We ran vdW-DF3-opt2 on Au4HfSc (C2/m) and found that its computed band gap is 0.00 eV.
When a neutral Pd-on-Hf antisite (Pd_Hf) in Pd9Hf2Mg (P4/mmm) (supercell size: 24 atoms, reference: pure elements) is calculated with HSE06 hybrid DFT (remark: doubtful: it includes the strain energy of another functional's geometry), the defect formation energy is 4.30 eV.
When GaAl4AsSb4 (Imm2) is calculated with vdW-DF3-opt1 (remark: doubtful: it includes the strain energy of another functional's geometry), the energy of formation is -0.21 eV/atom.
We ran DFT (PBEsol) on In2Ga2S5Se (C2) and found that its volume is 20.5 Å³/atom.
We ran r2SCAN meta-GGA on CuPtCo (P4mm) and found that its lattice constant a is 2.699 Å, its lattice constant c is 10.45 Å, its density is 13.85 g/cm³, its mean distance to the nearest neighbour is 2.550 Å and its shortest distance between two atoms is 2.451 Å.
We ran DFT (PBEsol) on Nb substituting for Sc in ScRhIn5 (P4/mmm) (1 in 4) and found that its substitution energy is 2.12 eV.
We ran HISS on the (001) surface of Sn2Au3Sr (C2/m) (film thickness 13.2 Å) and found that its density of states within about 0.2 eV of the Fermi level is 0.237 states/eV per atom.
We ran HISS on the (11-20) surface of Ga2Zn2YSr (P-3m1) (film thickness 4.4 Å) (remark: doubtful) and found that its work function is 3.46 eV.
When PdMgO3 (R-3) is calculated with HSE06 hybrid DFT, the volume is 10.4 Å³/atom.
We ran BLYP on the (010) surface of Sr3SSe2 (Immm) (film thickness 9.2 Å) and found that its electron affinity is 1.77 eV.
When the (110) surface of In2AlP3 (Cmc21) (4.0 Å film) is calculated with HSE12, the computed band gap is 3.18 eV.
We ran DFT (PBEsol) on the (11-20) surface of Mn2Fe5Co (P-6m2) (3.7 Å film) (remark: doubtful: the cells may differ in a second way, such as a distortion that only some of them made, so their differences needn't come from the stated change) and found that its work function is 4.02 eV.